compound; space group; case; method; remark; result
D022-TiGa3; I4/mmm; -; r2SCAN + Boltzmann transport with electron-phonon scattering; this method missed its lab check; "phonon-limited electrical resistivity along a at 295 K 11.4 μΩ-cm; ρ_c(295 K), phonon-limited 12.7 μΩ-cm; electron-phonon resistivity ρ_e-ph at 295 K (inverse of the orientationally averaged conductivity) 11.8 μΩ-cm; electron mean free path λ at 295 K, from the ρλ product and the phonon-limited resistivity 12.2 nm"
TiS; P-6m2; -; PBEsol + Boltzmann transport with electron-phonon scattering; the same calculation in r2SCAN missed its lab check; "phonon-limited electrical resistivity along a at 295 K 33.8 μΩ-cm; ρ_c(295 K), phonon-limited 18.8 μΩ-cm; electron-phonon resistivity ρ_e-ph at 295 K (inverse of the orientationally averaged conductivity) 26.7 μΩ-cm; electron mean free path λ at 295 K, from the ρλ product and the phonon-limited resistivity 29.7 nm"
Li2AuGa; #216; -; RPBE + Boltzmann transport; the same calculation in r2SCAN missed its lab check; "phonon contribution to the electrical resistivity at 295 K 10.8 μΩ-cm; phonon contribution to the electrical resistivity at 373 K 13.8 μΩ-cm; phonon contribution to the electrical resistivity at 673 K 25.5 μΩ-cm"
fcc Ca; #225; -; PBEsol + Boltzmann transport with electron-phonon scattering; -; "phonon contribution to the electrical resistivity at 295 K 9.94 μΩ-cm; electron mean free path λ at 295 K, from the ρλ product and the phonon-limited resistivity 12.6 nm"
SrPd5; #191; -; r2SCAN + Boltzmann transport; this method missed its lab check; "phonon-limited electrical resistivity along a at 295 K 22.0 μΩ-cm; ρ_c(295 K), phonon-limited 17.0 μΩ-cm; average electrical resistivity over crystal directions at 295 K, phonon scattering only 20.1 μΩ-cm"
CaGe; Cmcm; axes c < a < b; r2SCAN + Boltzmann transport with electron-phonon scattering; this method missed its lab check; "phonon-limited electrical resistivity along a at 295 K 33.3 μΩ-cm; ρ_ph along the b axis at 295 K 70.7 μΩ-cm; ρ_c(295 K), phonon-limited 24.2 μΩ-cm; electron-phonon resistivity ρ_e-ph at 295 K (inverse of the orientationally averaged conductivity) 35.1 μΩ-cm; electron mean free path λ at 295 K, from the ρλ product and the phonon-limited resistivity 8.50 nm"
YIr2Si2; I4/mmm; -; RPBE + Boltzmann transport; the same calculation in r2SCAN missed its lab check; "phonon-limited electrical resistivity along a at 295 K 27.7 μΩ-cm; ρ_c(295 K), phonon-limited 12.1 μΩ-cm; average electrical resistivity over crystal directions at 295 K, phonon scattering only 19.4 μΩ-cm"
Au; #225; -; PBEsol + Boltzmann transport; -; "phonon contribution to the electrical resistivity at 295 K 2.35 μΩ-cm; phonon contribution to the electrical resistivity at 373 K 2.99 μΩ-cm; phonon contribution to the electrical resistivity at 673 K 5.43 μΩ-cm"
Ti2GaN; #194; -; r2SCAN + Boltzmann transport with electron-phonon scattering; this method missed its lab check; "phonon-limited electrical resistivity along a at 295 K 20.7 μΩ-cm; ρ_c(295 K), phonon-limited 23.8 μΩ-cm; electron-phonon resistivity ρ_e-ph at 295 K (inverse of the orientationally averaged conductivity) 21.7 μΩ-cm; electron mean free path λ at 295 K, from the ρλ product and the phonon-limited resistivity 7.10 nm"
epsilon-Au3In; -; a < b setting; r2SCAN + Boltzmann transport; this method missed its lab check; "phonon-limited electrical resistivity along a at 295 K 9.26 μΩ-cm; ρ_ph along the b axis at 295 K 12.0 μΩ-cm; ρ_c(295 K), phonon-limited 12.6 μΩ-cm; average electrical resistivity over crystal directions at 295 K, phonon scattering only 11.1 μΩ-cm"
Re3N; P-6m2; -; r2SCAN + Boltzmann transport; this method missed its lab check; "phonon-limited electrical resistivity along a at 295 K 16.7 μΩ-cm; ρ_c(295 K), phonon-limited 10.8 μΩ-cm; average electrical resistivity over crystal directions at 295 K, phonon scattering only 14.1 μΩ-cm"
VRh3; Pm-3m; -; RPBE + Boltzmann transport with electron-phonon scattering; the same calculation in r2SCAN missed its lab check; "phonon contribution to the electrical resistivity at 295 K 12.0 μΩ-cm; electron mean free path λ at 295 K, from the ρλ product and the phonon-limited resistivity 7.77 nm"
Ru2B3; #194; -; RPBE + Boltzmann transport; the same calculation in r2SCAN missed its lab check; "phonon-limited electrical resistivity along a at 295 K 4.60 μΩ-cm; ρ_c(295 K), phonon-limited 9.11 μΩ-cm; average electrical resistivity over crystal directions at 295 K, phonon scattering only 5.51 μΩ-cm"
Zr4Al3; #191; -; r2SCAN + Boltzmann transport with electron-phonon scattering; this method missed its lab check; "phonon-limited electrical resistivity along a at 295 K 29.8 μΩ-cm; ρ_c(295 K), phonon-limited 14.8 μΩ-cm; electron-phonon resistivity ρ_e-ph at 295 K (inverse of the orientationally averaged conductivity) 22.2 μΩ-cm; electron mean free path λ at 295 K, from the ρλ product and the phonon-limited resistivity 7.61 nm"
IrSn2; Fm-3m; -; RPBE + Boltzmann transport with electron-phonon scattering; the same calculation in r2SCAN missed its lab check; "phonon contribution to the electrical resistivity at 295 K 18.5 μΩ-cm; electron mean free path λ at 295 K, from the ρλ product and the phonon-limited resistivity 6.48 nm"
L21 Ni2ScAl; -; -; r2SCAN + Boltzmann transport; this method missed its lab check; "phonon contribution to the electrical resistivity at 295 K 13.6 μΩ-cm; phonon contribution to the electrical resistivity at 373 K 17.4 μΩ-cm; phonon contribution to the electrical resistivity at 673 K 31.6 μΩ-cm"
L10 TiGa; -; -; r2SCAN + Boltzmann transport with electron-phonon scattering; this method missed its lab check; "phonon-limited electrical resistivity along a at 295 K 11.8 μΩ-cm; ρ_c(295 K), phonon-limited 26.4 μΩ-cm; electron-phonon resistivity ρ_e-ph at 295 K (inverse of the orientationally averaged conductivity) 14.4 μΩ-cm; electron mean free path λ at 295 K, from the ρλ product and the phonon-limited resistivity 6.61 nm"
NiB; Cmcm; -; RPBE + Boltzmann transport; the same calculation in r2SCAN missed its lab check; "phonon-limited electrical resistivity along a at 295 K 13.4 μΩ-cm; ρ_ph along the b axis at 295 K 10.7 μΩ-cm; ρ_c(295 K), phonon-limited 9.46 μΩ-cm; average electrical resistivity over crystal directions at 295 K, phonon scattering only 11.0 μΩ-cm"
NaTl-type LiZn; #227; -; RPBE + Boltzmann transport with electron-phonon scattering; the same calculation in r2SCAN missed its lab check; "phonon contribution to the electrical resistivity at 295 K 8.87 μΩ-cm; electron mean free path λ at 295 K, from the ρλ product and the phonon-limited resistivity 10.2 nm"
beta′-AgZn; Pm-3m; -; r2SCAN + SOC + Boltzmann transport; the same calculation in r2SCAN missed its lab check; "phonon contribution to the electrical resistivity at 295 K 5.45 μΩ-cm; phonon contribution to the electrical resistivity at 373 K 6.94 μΩ-cm; phonon contribution to the electrical resistivity at 673 K 12.6 μΩ-cm"
HfAu; #129; -; PBEsol + Boltzmann transport with electron-phonon scattering; the same calculation in r2SCAN missed its lab check; "phonon-limited electrical resistivity along a at 295 K 13.1 μΩ-cm; ρ_c(295 K), phonon-limited 22.1 μΩ-cm; electron-phonon resistivity ρ_e-ph at 295 K (inverse of the orientationally averaged conductivity) 15.2 μΩ-cm; electron mean free path λ at 295 K, from the ρλ product and the phonon-limited resistivity 9.03 nm"
ScCu2Si2; #139; -; r2SCAN + Boltzmann transport with electron-phonon scattering; this method missed its lab check; "phonon-limited electrical resistivity along a at 295 K 9.29 μΩ-cm; ρ_c(295 K), phonon-limited 10.5 μΩ-cm; electron-phonon resistivity ρ_e-ph at 295 K (inverse of the orientationally averaged conductivity) 9.66 μΩ-cm; electron mean free path λ at 295 K, from the ρλ product and the phonon-limited resistivity 19.0 nm"
AuAl; #11; -; RPBE + Boltzmann transport; the same calculation in r2SCAN missed its lab check; "phonon-limited resistivity at 295 K, xx component, along a 18.7 μΩ-cm; yy component of the phonon-limited resistivity tensor at T = 295 K, b direction 14.7 μΩ-cm; phonon-limited ρ_zz at T = 295 K 8.23 μΩ-cm; ρ_xz at 295 K (phonon-limited) 0.947 μΩ-cm; average electrical resistivity over crystal directions at 295 K, phonon scattering only 12.3 μΩ-cm"
φ-AgIn2; -; -; r2SCAN + Boltzmann transport with electron-phonon scattering; this method missed its lab check; "phonon-limited electrical resistivity along a at 295 K 12.5 μΩ-cm; ρ_c(295 K), phonon-limited 13.8 μΩ-cm; electron-phonon resistivity ρ_e-ph at 295 K (inverse of the orientationally averaged conductivity) 12.9 μΩ-cm; electron mean free path λ at 295 K, from the ρλ product and the phonon-limited resistivity 7.44 nm"